A sheet of In3GaSe3S (+0.75% equibiaxial in-plane strain) was studied in DFT-r2SCAN, where its mean nearest-neighbour distance equals 2.551 Å, its thickness t measured between outermost atomic centres equals 5.315 Å, its smallest first-neighbour distance of indium equals 2.581 Å and its longest In bond length in the first coordination shell equals 2.778 Å.
indium(III) phosphide (Pa-3, #205) (in the unit cell of InAs) was studied in DFT-PBEsol, where its mean nearest-neighbour distance equals 2.556 Å and its P-site bond length averaged over the 4 nearest neighbours equals 2.651 Å.
Mo3InTe3 (P6_3/m, #176) (+1% biaxial strain parallel to (11-20), zero out-of-plane strain) was studied in DFT-PBEsol, where its mean nearest-neighbour distance equals 2.827 Å, its smallest first-neighbour distance of tellurium equals 2.794 Å and its longest Te bond length in the first coordination shell equals 2.871 Å.
Co2InAs (P21) (on the lattice of Co2InSb) was studied in DFT-PBEsol, where its mean nearest-neighbour distance equals 2.388 Å and its As-site bond length averaged over the 13 nearest neighbours equals 2.847 Å.
ScPd3 (Pm-3m, #221) (in the unit cell of LaPd3) was studied in DFT-PBE, where its mean nearest-neighbour distance equals 2.991 Å and its Sc-site bond length averaged over the 12 nearest neighbours equals 2.991 Å.
Co2NiCu (R3m, #160) (+2.4% biaxial strain parallel to (10-10), zero out-of-plane strain) was studied in DFT-PBEsol, where its mean nearest-neighbour distance equals 2.450 Å, its smallest first-neighbour distance of nickel equals 2.474 Å and its longest Ni bond length in the first coordination shell equals 2.566 Å.
Cd3HgTe4 (Cm, #8) (+2% biaxial strain parallel to (100), zero out-of-plane strain) was studied in DFT-PBEsol, where its mean nearest-neighbour distance equals 2.841 Å, its smallest first-neighbour distance of tellurium equals 2.839 Å and its longest Te bond length in the first coordination shell equals 2.862 Å.
Within DFT-PBEsol, a sheet of Nb2MoReSeS7 is found to have a mean nearest-neighbour distance of 2.411 Å, a thickness t measured between outermost atomic centres of 3.328 Å, a cell parameter a of 3.231 Å, a unit-cell parameter b of 11.13 Å and a Nb-site bond length averaged over the 6 nearest neighbours of 2.446 Å.
Within DFT-PBEsol, manganese phosphide (Pnma, #62) (in the unit cell of MnAs) is found to have a mean nearest-neighbour distance of 2.305 Å and a P-site bond length averaged over the 8 nearest neighbours of 2.538 Å.
A sheet of tantalum diselenide (uniaxial ε = +3% along the shortest lattice translation) was studied in DFT-PBEsol, where its mean nearest-neighbour distance equals 2.574 Å, its thickness t measured between outermost atomic centres equals 3.316 Å, its smallest first-neighbour distance of selenium equals 2.574 Å, its longest Se bond length in the first coordination shell equals 2.602 Å and its lateral strain ε_lat (in-plane) equals -1.112 %.
Within DFT-r2SCAN, Al2InGa3N3As3 (P31m, #157) (in the unit cell of Al2InGa3N3P3) is found to have a mean nearest-neighbour distance of 2.067 Å and an As-site bond length averaged over the 4 nearest neighbours of 2.341 Å.
GeSnS3Se (P3m1, #156) (-4.5% biaxial strain parallel to (0001), zero out-of-plane strain) was studied in r2SCAN+D3(BJ), where its mean nearest-neighbour distance equals 2.471 Å, its smallest first-neighbour distance of germanium equals 2.401 Å and its longest Ge bond length in the first coordination shell equals 2.404 Å.